Simulation summary

Within r2SCAN meta-GGA, a Zn atom (neighbours O at 1.85, 1.92, 2.01 and 2.48 Å; nearest metal Zn at 2.98 Å; 1.92 Å from the defect) at an O vacancy (charge +2; the missing O was bonded to 3 In and 1 Zn; nearest metals Zn at 1.9 Å, In at 2.3 Å, In at 2.6 Å, In at 2.7 Å and In at 3.2 Å) in amorphous indium zinc oxide with an atomic In:Zn ratio of 2:1 (remark: not checked against measurements; a learned potential made the glass; without the cell's charged background, about 0.2 eV higher per unit of positive charge; with the core hole its sign may differ) is found to have an initial-state Zn 1s binding-energy shift (relative to its element's mean in the defect-free film) of 0.65 eV and an initial-state Zn 1s binding-energy shift (relative to the same atom without the defect) of 0.78 eV.
A Zn atom (bonded to 3 O; to 4 O without the defect; 1.70 Å from the defect) at an O vacancy (charge 0; the missing O was bonded to 1 Ga and 2 Zn; nearest metals Ga at 1.5 Å, Zn at 1.7 Å, Zn at 1.7 Å, Zn at 3.4 Å and Zn at 3.4 Å) in amorphous mixed oxide of indium, gallium and zinc in the atomic proportions 1:1:4 was studied in r2SCAN meta-GGA (remark: not checked against measurements; a learned potential made the glass; with the core hole its sign may differ), where its initial-state Zn 1s binding-energy shift (relative to its element's mean in the defect-free film) equals 0.94 eV and its initial-state Zn 1s binding-energy shift (relative to the same atom without the defect) equals 1.03 eV.